Calculated properties

[RPBE] Ta (space group Im-3m, No. 229), under a constant hydrostatic tension of 2 GPa, in tension along [111], other stresses relaxed, stress and strain counted from the hydrostatic state (remark: not checked against measurements; in r2SCAN an instability sets in before the peak): theoretical tensile strength, taken at the first true-stress peak = 25.7 GPa, engineering strain corresponding to the ideal tensile strength = 37.5 %